First-principles data

- germanium (Ge) [Fd-3m], ordered alloy with Sn substituting for 1 of 16 Ge atoms, Ge15Sn (F-43m), uncharged cell: r²SCAN mean lattice constant a (of the host's cell) 5.742 Å
- ruthenium (Ru) [P63/mmc], ordered alloy with Sb substituting for 1 of 16 Ru atoms, Ru15Sb (P-6m2), uncharged cell: RPBE mean lattice constant a (of the host's cell) 2.757 Å, mean lattice constant c (of the host's cell) 4.366 Å